| Formula | Space group | Functional | Remark | Highest optical phonon frequency at Γ [cm⁻¹] |
|---|---|---|---|---|
| Pd₃Si₂ | P3̄m1 | PBEsol | without LO-TO splitting | 299 |